Formula & System & Method & Remark & Result \\
\hline
initially bare cubic TaN(100), then modified (added Cl: 2.6 per nm²) & recoil ejection of Cl from the surface, outermost Cl atom with 1 Cl-Ta bond to the surface, recoil along the outward surface normal, 0.77 nm² cell, 0 K & DFT (r2SCAN) & not checked against measurements & frozen-atom removal energy (to take neutral Cl far away with every atom frozen) 4.61 eV \\
initially bare Al(110), then modified (added Cl: 6.7 per nm²) & recoil ejection of Al from the surface, kick along the outward normal to the Al atom, which has 7 Al-Al and 2 Al-Cl bonds to the surface and lies 2.08 Å below the highest atom, 0.90 nm² cell at 0 K & DFT (r2SCAN) & this method missed its lab check on differences between elements' cohesive energies & frozen-atom removal energy (to take neutral Al far away with every atom frozen) 4.22 eV \\
dimerized Si(100) (2×1) carrying 3.4 I atoms/nm² on former H sites of an adlayer of one H per dimer atom & recoil ejection of SiI from the surface, SiI recoiling as a unit along the outward normal, bound to the surface by 3 Si–Si bonds, its Si initially 2.27 Å below the uppermost atom, 1.18 nm² supercell at 0 K & HSE06 on r2SCAN geometries & the same calculation in r2SCAN missed its lab check on differences between elements' cohesive energies & frozen-atom removal energy (to take neutral SiI far away with every atom frozen) 6.48 eV \\
aminated monoclinic HfO2(001), with 3.8 bridging NH2 and 3.8 bridging OH per nm², then modified (added HF: 0.9 per nm²) & recoil ejection of F from the surface, F recoil perpendicular to and away from the surface, site 1.60 Å below the outermost atom, 2 F–Hf surface bonds, cell area 1.06 nm², 0 K & PBEsol on r2SCAN geometries & not checked against measurements & frozen-atom removal energy (to take neutral F far away with every atom frozen) 7.65 eV \\
isolated graphene monolayer & recoil ejection of C from the surface, momentum imparted at polar angle 25° from the outward normal, azimuth random among open directions, to the outermost C (3 C–C bonds to the surface), cell area 3.91 nm², T = 0 K & DFT (r2SCAN) & this method missed its lab check on differences between elements' cohesive energies & frozen-atom removal energy (to take neutral C far away with every atom frozen) 15.37 eV \\
GaN(0001) covered with ¾ Cl per top-layer Ga & recoil ejection of GaCl from the surface, outward-normal kick to the whole GaCl group incl. shared ligands, 3 Ga-N, 1 Ga-Cl and 1 Cl-Ga bonds to the surface, Ga 2.12 Å below the highest atom, 1.05 nm² cell, 0 K & RPBE on r2SCAN geometries & not checked against measurements & frozen-atom removal energy (to take neutral GaCl far away with every atom frozen) 5.67 eV \\
non-crystalline Al2O3 with F, in reconstructed form & recoil ejection of F from the surface, F recoil perpendicular to and away from the surface, site 1.58 Å below the outermost atom, 2 F–Al surface bonds, cell area 1.11 nm², 0 K & PBEsol on r2SCAN geometries & not checked against measurements; a learned potential made the glass & frozen-atom removal energy (to take neutral F far away with every atom frozen) 7.79 eV \\
Si0.5Ge0.5(100)-2×1 passivated with one chlorine atom per dimer atom & recoil ejection of SiCl from the surface, Si at z_top − 2.10 Å (z_top = highest atom), SiCl kicked as one unit along the outward normal, bonded to the surface via 2 Si-Si and 1 Si-Ge, A = 1.22 nm², T = 0 K & PBEsol on r2SCAN geometries & not checked against measurements & frozen-atom removal energy (to take neutral SiCl far away with every atom frozen) 5.91 eV \\
1L-MoS2 & recoil ejection of Mo from the surface, Mo recoil perpendicular to and away from the surface, site 1.56 Å below the outermost atom, 6 Mo–S surface bonds, cell area 1.40 nm², 0 K & r2SCAN+rVV10 on r2SCAN geometries & not checked against measurements & frozen-atom removal energy (to take neutral Mo far away with every atom frozen) 14.03 eV \\
initially clean asymmetric-dimer Ge(100)-p(2×2) with HCl added to a coverage of 6.3 × 10¹⁴ cm⁻² & recoil ejection of GeHCl2 from the surface, 1.28 nm² cell, 0 K, initial velocity along the outward normal given to the whole GeHCl2 unit, which is anchored by 1 Ge-Ge bond and whose Ge sits 1.80 Å below the top atom & DFT (r2SCAN) & this method missed its lab check on differences between elements' cohesive energies & frozen-atom removal energy (to take neutral GeHCl2 far away with every atom frozen) 2.31 eV \\
reconstructed amorphous InGaZnO4 with OH, then OH replaced by Br at 6.9 per nm² & recoil ejection of InBr from the surface, InBr pushed outward along the surface normal as a whole, 3 In-O and 2 In-Br bonds to the substrate, In 1.83 Å under the highest atom, 1.16 nm² surface cell, 0 K & HSE06 on r2SCAN geometries & not checked against measurements; a learned potential made the glass & frozen-atom removal energy (to take neutral InBr far away with every atom frozen) 6.70 eV \\
α-cristobalite SiO2(101) with 2.4 –O–Si(CH₃)₃ and 2.4 OH per nm² & recoil ejection of Si(CH3)3 from the surface, entire Si(CH3)3 fragment knocked perpendicularly away from the surface, initially held by 1 Si–O bond with its Si atom 2.25 Å lower than the highest atom, lateral cell area 1.63 nm², 0 K & PBEsol on r2SCAN geometries & not checked against measurements & frozen-atom removal energy (to take neutral Si(CH3)3 far away with every atom frozen) 5.99 eV \\
F-modified W(110) (7.1 F nm⁻² added to the bare surface) & recoil ejection of WF2 from the surface, kick along the outward normal to the group WF2 as a whole with ligands that it shared with its neighbours, which has 10 W-W and 3 F-W bonds to the surface and whose W lies 1.55 Å below the highest atom, 0.85 nm² cell at 0 K & PBEsol on r2SCAN geometries & the same calculation in r2SCAN missed its lab check on differences between elements' cohesive energies & frozen-atom removal energy (to take neutral WF2 far away with every atom frozen) 13.46 eV \\
clean (100) surface of gold & recoil ejection of Au from the surface, topmost Au atom kicked along the outward surface normal, bonded by 8 Au-Au bonds, 1.35 nm² supercell, T = 0 K & PBEsol on r2SCAN geometries & the same calculation in r2SCAN missed its lab check on differences between elements' cohesive energies & frozen-atom removal energy (to take neutral Au far away with every atom frozen) 4.40 eV \\
clean (111) surface of rhodium & recoil ejection of Rh from the surface, topmost Rh atom kicked along the outward surface normal, bonded by 9 Rh-Rh bonds, 0.75 nm² supercell, T = 0 K & PBEsol on r2SCAN geometries & the same calculation in r2SCAN missed its lab check on differences between elements' cohesive energies & frozen-atom removal energy (to take neutral Rh far away with every atom frozen) 8.30 eV \\
reconstructed amorphous Si3N4 with NH2 and NH, plus 1.7 HF per nm² & recoil ejection of Si(NH2)2 from the surface, whole Si(NH2)2 group kicked along the outward surface normal, 2 Si–N bonds to the surface, group's Si atom 1.98 Å below the topmost atom, 1.16 nm² cell, 0 K & HSE06 on r2SCAN geometries & not checked against measurements; a learned potential made the glass & frozen-atom removal energy (to take neutral Si(NH2)2 far away with every atom frozen) 8.78 eV \\
hydroxylated MgO(111), with 13.1 bridging OH per nm² & recoil ejection of Mg from the surface, Mg recoil perpendicular to and away from the surface, site 2.02 Å below the outermost atom, 6 Mg–O surface bonds, cell area 0.91 nm², 0 K & RPBE on r2SCAN geometries & not checked against measurements & frozen-atom removal energy (to take neutral Mg far away with every atom frozen) 10.19 eV \\
4H-SiC(0001), with one OH on each top Si atom & recoil ejection of Si(OH) from the surface, whole Si(OH) group kicked along the outward surface normal, 3 Si–C bonds to the surface, group's Si atom 2.06 Å below the topmost atom, 0.98 nm² cell, 0 K & HSE06 on r2SCAN geometries & not checked against measurements & frozen-atom removal energy (to take neutral Si(OH) far away with every atom frozen) 10.31 eV \\
Br-modified Cu(111) (4.6 Br nm⁻² added to the bare surface) & recoil ejection of CuBr from the surface, kick along the outward normal to the group CuBr as a whole with ligands that it shared with its neighbours, which has 9 Cu-Cu and 2 Br-Cu bonds to the surface and whose Cu lies 2.02 Å below the highest atom, 0.66 nm² cell at 0 K & r2SCAN+rVV10 on r2SCAN geometries & the same calculation in r2SCAN missed its lab check on differences between elements' cohesive energies & frozen-atom removal energy (to take neutral CuBr far away with every atom frozen) 5.31 eV \\